Simulation summary

Experimentally, unstrained MoO3 (Pnma) has a density of 4.7 g/cm³ (given as relative density).
Task: estimate the r2SCAN+rVV10 result for MoO3 (Cmcm) (+0.5% uniaxial strain along [010]).
Answer: a-axis lattice constant 3.749 Å, unit-cell edge length b 14.03 Å, c-axis length 3.731 Å, density 4.872 g/cc, average nearest-neighbour interatomic distance 1.793 Å and min. Mo–1NN distance 1.669 Å

Q: What does DFT-PBEsol give for Zn3SeTe2 (I-4m2)?
A: The V/N is 26.0 Å³ per atom.

Q: What does r2SCAN+rVV10 give for Al4RuNi2 (R3m)?
A: The V/N is 13.4 Å³ per atom.

Q: What does DFT-r2SCAN give for OsLiAs2O6 (R3) (remark: doubtful: it includes the strain energy of another functional's geometry)?
A: The enthalpy of formation is -1.26 eV/atom.

Task: estimate the BLYP result for ZnNa2F4 (I4/mmm) (remark: doubtful).
Answer: hole conductivity effective mass (directional harmonic mean) 1.348 m_0

Q: What does DFT-r2SCAN give for FeOsLa2Si4 (Amm2)?
A: The enthalpy of formation is -0.66 eV/atom.

Q: What does AM05 give for BaCrSe3 (Pm-3m) (remark: not the ground state)?
A: The magnetic moment per atom is 0.51 μB per atom.

Q: What does DFT-HSE06 give for In2Al3AsSb4 (Cm) (on the lattice of Ga2Al3AsSb4)?
A: The calculated E_gap is 1.55 eV.

Task: estimate the DFT-PBEsol result for VCu8 (I4/mmm) (remark: not the ground state).
Answer: lowest ω_opt(Γ) (< 0 if imaginary) 138.9 1/cm

Task: estimate the vdW-DF3-opt1 result for WHf8 (I4/mmm).
Answer: enthalpy of formation 0.13 eV/atom

Q: What does optB86b-vdW give for Be2Si2P3As (P1) (P1 order with 58% unlike pairs)?
A: The hole conductivity effective mass (directional harmonic mean) is 0.325 m_0.

Task: estimate the DFT-HSE06 result for triclinic V2Mg2O7 (-1.5% biaxial strain in the (001) plane) (remark: doubtful).
Answer: hole conductivity effective mass (directional harmonic mean) 3.192 m_0